Computed values

TASK run on N-decorated O vacancy near the interface of amorphous SiO2 on amorphous InGaZnO4 (interface model 2), a-InGaZnO4 side of interface 1, d = 2.3 Å (remark: one site in one model; a metastable level in HSE06; the glass itself may hold the carrier; the defect moves or rebonds away from this site; a nearby site is lower; a lower state of another sort isn't counted; includes a wider rearrangement of the stack; an unsure charge correction; the same calculation in HSE06 missed its lab check) finished: (+5/+4) charge transition level above the a-InGaZnO4 VBM = 1.54 eV
HSE run on carbon on the oxygen site with added fluorine near the interface of a-Al2O3 on a-InGaZnO4, a-InGaZnO4 side of interface 1, d = 1.2 Å (remark: one site in one model; one charge is only metastable; the glass itself may hold the carrier; includes a wider rearrangement of the stack; its depth differs with its charge; this method missed its lab check) finished: (0/-1) charge transition level above the a-InGaZnO4 VBM = 3.07 eV
r²SCAN run on C on O's site with added H near the interface of amorphous HfO2 on amorphous InGaZnO4, 3.1 Å into the amorphous InGaZnO4 from interface 1 (remark: one site in one model; one charge is only metastable; the glass itself may hold the carrier; the passivant doesn't stay bonded at the defect; includes a wider rearrangement of the stack; its depth differs with its charge; the same calculation in HSE06 missed its lab check) finished: (+4/+3) charge transition level above the a-InGaZnO4 VBM = 1.62 eV, (+3/-1) charge transition level above the a-InGaZnO4 VBM = 2.22 eV